compound, method, ΔE relative to R-3c [meV atom⁻¹]
ferroelectric lithium metaniobate, PW91, -25.82